AcBa2O6Pu [No. 14]
functional: r2SCAN+U
avg. Bader charge (Ba): 1.57 e
avg. Bader charge (Ac): 2.23 e
avg. Bader charge (Pu): 2.57 e
avg. Bader charge (O): -1.32 e

CaGeO3 [C2/c]
functional: r²SCAN
avg. Bader charge (Ca): 1.65 e
avg. Bader charge (Ge): 2.42 e
avg. Bader charge (O): -1.36 e

C3N3RuSr3 [No. 176]
functional: r²SCAN
avg. Bader charge (Sr): 1.54 e
avg. Bader charge (Ru): -0.22 e
avg. Bader charge (C): 0.20 e
avg. Bader charge (N): -1.66 e

AgCaMnP [No. 129]
functional: r²SCAN
avg. Bader charge (Ca): 1.42 e
avg. Bader charge (Mn): 0.68 e
avg. Bader charge (Ag): -0.49 e
avg. Bader charge (P): -1.61 e

Ce7O12 [R-3]
functional: r2SCAN+U
avg. Bader charge (Ce): 2.26 e
avg. Bader charge (O): -1.32 e

RhRuTe6 [No. 2]
functional: r2SCAN+rVV10
avg. Bader charge (Rh): -0.25 e
avg. Bader charge (Ru): -0.10 e
avg. Bader charge (Te): 0.06 e

MnIn2AlS6 [C2/c]
functional: r²SCAN
avg. Bader charge (Mn): 1.36 e
avg. Bader charge (In): 1.38 e
avg. Bader charge (Al): 2.37 e
avg. Bader charge (S): -1.08 e

B2GeO5 [No. 1]
functional: r2SCAN+rVV10
avg. Bader charge (Ge): 2.53 e
avg. Bader charge (B): 2.43 e
avg. Bader charge (O): -1.48 e

Ag2Al3 [No. 1]
functional: r²SCAN
avg. Bader charge (Ag): -0.71 e
avg. Bader charge (Al): 0.47 e

BaCu2S3 [No. 71]
functional: r²SCAN
avg. Bader charge (Ba): 1.51 e
avg. Bader charge (Cu): 0.64 e
avg. Bader charge (S): -0.93 e

potassium hexafluoroplumbate [No. 164]
functional: r²SCAN
avg. Bader charge (K): 0.91 e
avg. Bader charge (Pb): 2.47 e
avg. Bader charge (F): -0.72 e

CoBiAs [P21/c]
functional: r²SCAN
avg. Bader charge (Co): -0.01 e
avg. Bader charge (Bi): 0.32 e
avg. Bader charge (As): -0.31 e

thallium hexafluorophosphate [No. 148]
functional: r²SCAN
avg. Bader charge (Tl): 0.96 e
avg. Bader charge (P): 4.00 e
avg. Bader charge (F): -0.83 e

wurtzite-stannite Cu2GeHgS4 [No. 31]
functional: r²SCAN
avg. Bader charge (Cu): 0.55 e
avg. Bader charge (Hg): 0.59 e
avg. Bader charge (Ge): 1.35 e
avg. Bader charge (S): -0.76 e

La3Pt4In4 [Immm]
functional: r²SCAN
avg. Bader charge (La): 1.57 e
avg. Bader charge (Pt): -1.53 e
avg. Bader charge (In): 0.35 e

Co5Cr [No. 8]
functional: r²SCAN
avg. Bader charge (Cr): 0.61 e
avg. Bader charge (Co): -0.12 e

MgY2 [No. 63]
functional: r²SCAN
avg. Bader charge (Mg): -1.04 e

Ca3V2O8 [R-3m]
functional: r²SCAN
avg. Bader charge (Ca): 1.65 e
avg. Bader charge (V): 2.25 e
avg. Bader charge (O): -1.18 e

Al5Ba5In [No. 187]
functional: r²SCAN
avg. Bader charge (Ba): 1.04 e
avg. Bader charge (In): -1.88 e
avg. Bader charge (Al): -0.66 e

Ir2La2Mg [No. 71]
functional: r²SCAN
avg. Bader charge (La): 1.35 e
avg. Bader charge (Mg): 1.42 e
avg. Bader charge (Ir): -2.06 e

Ta4MoRh [P4/mmm]
functional: r²SCAN
avg. Bader charge (Ta): 0.46 e
avg. Bader charge (Mo): -0.53 e
avg. Bader charge (Rh): -1.32 e

Bi2CaO4 [No. 12]
functional: r2SCAN+rVV10
avg. Bader charge (Ca): 1.58 e
avg. Bader charge (Bi): 1.82 e
avg. Bader charge (O): -1.31 e

CsO5PV [No. 19]
functional: r2SCAN+U
avg. Bader charge (Cs): 0.92 e
avg. Bader charge (V): 2.12 e
avg. Bader charge (P): 3.87 e
avg. Bader charge (O): -1.38 e

O2ScTeY [No. 11]
functional: r²SCAN
avg. Bader charge (Y): 2.12 e
avg. Bader charge (Sc): 2.01 e
avg. Bader charge (O): -1.40 e
avg. Bader charge (Te): -1.32 e